Simulation summary

1. Y$_{2}$Zn$_{6}$In in P-3m1, #164: PET-MAD-S 1.6 (machine-learned potential) E$_{f}$ -0.39 eV atom⁻¹